First-principles data

Q: What does HSE06-D3(BJ)//r²SCAN+rVV10 give for the reaction Zr* + 4 F* + C2H6(g) → Zr vacancy + ZrF3(C2H5)(g) + HF(g) at a top Zr atom (originally bonded to 6 F) on β-ZrF4(-111) (1.80 nm² cell) (remark: r2SCAN+rVV10 missed its lab check on which materials etch)?
A: The ΔE_rxn per atom removed (overall reaction) is 4.74 eV.

Task: estimate the r²SCAN-D4/SMD//B3LYP-D4 with no outer waters result for the solution-phase equilibrium C2H6O7P2²⁻ + [Mg(H2O)6]²⁺ ⇌ [Mg(C2H6O7P2)(H2O)4]⁰ + 2 H2O (solvent: water) (ligand, in any protonation state: 1-hydroxyethane-1,1-diphosphonate) (remark: the same calculation in ωB97M-V/SMD missed its lab check; the method's mean absolute error on like measurements is 8.8 log units).
Answer: decadic logarithm of the complexation constant at 25 °C 12.3